* LiTlHgZnS4 (I-4): G₀W₀@r²SCAN (with r²SCAN's spin-orbit coupling added) theoretical smallest direct gap from G0W0 with spin-orbit coupling 1.90 eV, theoretical difference between the direct and fundamental band gaps (G0W0+SOC) 0.00 eV